Task: estimate the r2SCAN meta-GGA result for Bi1 La1 Ni1 (F4̄3m, no. 216).
Answer: ratio of bulk to shear moduli (K/G) 1.91, vl 3.81 km/s, transverse acoustic velocity 2.12 km/s, Debye velocity 2.36 km/s, characteristic Debye temperature Θ 240 K and lower limit of lattice thermal conductivity 0.52 W/m·K

Task: estimate the r2SCAN meta-GGA result for Al10 La2 Ni1 (I4/mmm, no. 139).
Answer: product of resistivity and electron mean free path along the least favourable axis 49.3 ×10⁻¹⁶ Ω m²

Task: estimate the r2SCAN meta-GGA result for F6 In1 Li1 Na2 (P2₁/c, no. 14).
Answer: number of electrons in occupied 5s states per In atom 0.4, band center ε_5s − E_VBM of occupied In states -3.62 eV, number of electrons in occupied 5p states per In atom 0.5, band center ε_5p − E_VBM of occupied In states -2.02 eV, number of electrons in occupied 2p states per F atom 5.7 and band center ε_2p − E_VBM of occupied F states -0.92 eV

Task: estimate the r2SCAN meta-GGA result for Au2 Ca1 In3 (Pmc2₁, no. 26).
Answer: formation energy -0.52 eV/atom